compound & system & theory & remark & energy relative to the wurtzite phase [meV per formula unit] \\
\hline
layered hexagonal GaN co-doped with 25 cat% Zn and 8.33 cat% W, held flat & zero stress, one Ga$_{32}$Zn$_{12}$W$_{4}$N$_{48}$ special quasirandom structure (SQS) & DFT (PBEsol) & not checked against measurements; a structure has almost no gap, so the k-mesh may be too coarse & 318.0 \\
halite-structured Al$_{0.75}$Sc$_{0.25}$N with a cation-site Hf occupancy of 4.17% and an anion-site C occupancy of 4.17% & zero stress, one Al$_{34}$Sc$_{12}$Hf$_{2}$C$_{2}$N$_{46}$ special quasirandom structure (SQS) & HSE06 on r2SCAN+rVV10 geometries & the same calculation in r2SCAN+rVV10 missed its lab check & 160.9 \\
rocksalt-structured Al$_{0.67}$Sc$_{0.33}$N with 8.33% of its cation sites taken by Mg and 8.33% by Si & zero stress, one Al$_{24}$Sc$_{16}$Si$_{4}$Mg$_{4}$N$_{48}$ special quasirandom structure (SQS) & HSE06 on r2SCAN+rVV10 geometries & the same calculation in r2SCAN+rVV10 missed its lab check & 140.3 \\
layered hexagonal (held flat) GaN with Be on 12.5% of the cation sites and Ti on 12.5% of the cation sites & stress-free, one quasi-random Ga36Be6Ti6N48 cell & DFT-LDA & not checked against measurements & 327.4 \\
rocksalt-structured AlN with 16.7% of its cation sites taken by Ga and 16.7% by Y & zero stress, one Al$_{32}$Ga$_{8}$Y$_{8}$N$_{48}$ special quasirandom structure (SQS) & HSE06 on r2SCAN+rVV10 geometries & the same calculation in r2SCAN+rVV10 missed its lab check & 402.3 \\
layered hexagonal phase of ZnO with scandium on 12.5% of the cation sites and a compensating cation-vacancy concentration of 6.25% of those sites, constrained to stay flat & zero stress, one Zn$_{39}$Sc$_{6}$O$_{48}$ special quasirandom structure (SQS) & HSE06 on r2SCAN+rVV10 geometries & not checked against measurements & 55.3 \\
planar-constrained hexagonal h-ZnS with 25% of the cations replaced by Ca & zero stress, one Zn$_{36}$Ca$_{12}$S$_{48}$ special quasirandom structure (SQS) & DFT (PBEsol) & not checked against measurements & 191.1 \\
cobalt-doped zinc blende ZnO, 16.7 at.% on the cation sublattice & zero stress, one Zn$_{40}$Co$_{8}$O$_{48}$ special quasirandom structure (SQS) & DFT (PBEsol) & not checked against measurements; a structure has almost no gap, so the k-mesh may be too coarse; an electronic state is unsure & 6.5 \\
layered hexagonal (held flat) AlN with Sr on 8.33% of the cation sites and Ge on 8.33% of the cation sites & stress-free, one quasi-random Al40Sr4Ge4N48 cell & DFT (PBEsol) & not checked against measurements & 272.4 \\
rock salt AlN with Mg on 6.25% of the cation sites and W on 2.08% of the cation sites & stress-free, one quasi-random Al44Mg3WN48 cell & r2SCAN+rVV10 & this method missed its lab check & 243.1 \\
rocksalt-structured Zn$_{0.67}$Mg$_{0.33}$O with substitutional Ce (4.17% of cation sites) and charge-compensating cation vacancies (4.17% of cation sites) & zero stress, one Zn$_{28}$Mg$_{16}$Ce$_{2}$O$_{48}$ special quasirandom structure (SQS) & HSE06 on r2SCAN+rVV10 geometries & the same calculation in r2SCAN+rVV10 missed its lab check & 72.0 \\
layered hexagonal AlN co-doped with 8.33 cat% Li and 16.7 cat% Ti, held flat & zero stress, one Al$_{36}$Ti$_{8}$Li$_{4}$N$_{48}$ special quasirandom structure (SQS) & DFT-LDA & not checked against measurements & 30.6 \\
layered hexagonal GaN co-doped with 4.17 cat% Sr and 4.17 cat% Si, held flat & zero stress, one Ga$_{44}$Sr$_{2}$Si$_{2}$N$_{48}$ special quasirandom structure (SQS) & HSE06 on r2SCAN+rVV10 geometries & not checked against measurements & 491.4 \\
rocksalt-structured GaN with 25% of its cation sites taken by Be and 25% by Zr & zero stress, one Ga$_{24}$Be$_{12}$Zr$_{12}$N$_{48}$ special quasirandom structure (SQS) & HSE06 on r2SCAN+rVV10 geometries & the same calculation in r2SCAN+rVV10 missed its lab check & 455.6 \\
layered hexagonal (held flat) AlN with P on 2.08% of the anion sites & stress-free, Al48PN47 cell & DFT-LDA & not checked against measurements & 207.5 \\
layered hexagonal phase of Zn$_{0.67}$Mg$_{0.33}$O with yttrium on 12.5% of the cation sites and a compensating cation-vacancy concentration of 6.25% of those sites, constrained to stay flat & zero stress, one Zn$_{23}$Mg$_{16}$Y$_{6}$O$_{48}$ special quasirandom structure (SQS) & r2SCAN meta-GGA & not checked against measurements & 19.7 \\
layered hexagonal phase of Zn$_{0.67}$Mg$_{0.33}$O with scandium on 4.17% of the cation sites and a compensating cation-vacancy concentration of 2.08% of those sites, constrained to stay flat & zero stress, one Zn$_{29}$Mg$_{16}$Sc$_{2}$O$_{48}$ special quasirandom structure (SQS) & HSE06 on r2SCAN+rVV10 geometries & not checked against measurements & 32.6 \\
Na-doped ZnO in the planar-constrained layered hexagonal phase (8.33% cation substitution, compensating vacancies at 4.17% of O sites) & zero stress, one Zn$_{44}$Na$_{4}$O$_{46}$ special quasirandom structure (SQS) & HSE06 on r2SCAN+rVV10 geometries & not checked against measurements & 105.8 \\
layered hexagonal (held flat) ZnO with S on 4.17% of the anion sites & stress-free, Zn48O46S2 cell & DFT (PBEsol) & not checked against measurements & 140.4 \\
layered hexagonal (held flat) GaN with Be on 16.7% of the cation sites and Ge on 16.7% of the cation sites & stress-free, one quasi-random Ga32Be8Ge8N48 cell & DFT-LDA & not checked against measurements & 461.9 \\
layered hexagonal (held flat) Al0.75Sc0.25N with Be on 2.08% of the cation sites and O on 2.08% of the anion sites & stress-free, one quasi-random Al35Sc12BeN47O cell & r2SCAN meta-GGA & not checked against measurements & 127.6 \\
rocksalt-structured AlN with 12.5% of its cation sites taken by Be and 12.5% by Ti & zero stress, one Al$_{36}$Be$_{6}$Ti$_{6}$N$_{48}$ special quasirandom structure (SQS) & HSE06 on r2SCAN+rVV10 geometries & the same calculation in r2SCAN+rVV10 missed its lab check & 223.9 \\
layered hexagonal phase of Zn$_{0.67}$Mg$_{0.33}$O with germanium on 4.17% of the cation sites and a compensating cation-vacancy concentration of 4.17% of those sites, constrained to stay flat & zero stress, one Zn$_{28}$Mg$_{16}$Ge$_{2}$O$_{48}$ special quasirandom structure (SQS) & DFT-LDA & not checked against measurements & 13.5 \\
rocksalt-structured GaN with 12.5% of its cation sites taken by Li and 25% by Si & zero stress, one Ga$_{30}$Si$_{12}$Li$_{6}$N$_{48}$ special quasirandom structure (SQS) & r2SCAN+rVV10 & this method missed its lab check & 681.0 \\